Simulation summary

Task: estimate the PBEsol result for monoclinic Mg$_{2}$BN$_{2}$Br in #15 (under 4 GPa).
Answer: theoretical minimum direct energy gap 3.822 eV

Q: What does HSE06 give for orthorhombic TaPt$_{2}$ in #71?
A: The bulk modulus B is 280 GPa.

Task: estimate the PBEsol result for rhombohedral Pd$_{4}$Ag in #166.
Answer: density of states N(E) averaged over approximately E$_{F}$ ± 0.2 eV 1.627 states/eV per atom

Q: What does PET-MAD-S 1.6 (machine-learned potential) give for MgCdZn3Se5 in Imm2 (remark: without LO-TO splitting)?
A: The highest Γ-point phonon frequency is 332 cm⁻¹.

Q: What does HSE06 give for zinc blende GaSb?
A: The lattice parameter a is 6.140 Å, the ρ$_{calc}$ is 5.496 g/cm³, the average nearest-neighbour interatomic distance is 2.659 Å and the avg. distance from Sb to its 4 NNs is 2.659 Å.
In the lab, it shows a = 6.09 Å (cubic, single crystal) and a density of 5.619 g/cm³ (single crystal, 293 K).

Q: What does PET-OMat-S (machine-learned potential) give for tetragonal Ni$_{3}$Sb in #139?
A: The shear modulus (VRH average) is 44.24 GPa, the Hill-averaged Young's modulus is 121.8 GPa, the elastic stiffness constant C$_{11}$ is 215.5 GPa, the elastic stiffness constant C$_{12}$ is 125.4 GPa, the elastic stiffness constant C$_{13}$ is 152.2 GPa and the elastic stiffness constant C$_{33}$ is 192.4 GPa.

Task: estimate the HSE06 result for orthorhombic WNb$_{5}$ in #65 (remark: without LO-TO splitting).
Answer: highest Γ-point phonon frequency 211 cm⁻¹

Q: What does PBEsol give for trigonal Na$_{2}$YScS$_{4}$ in #164?
A: The atomic volume is 21 Å³ per atom.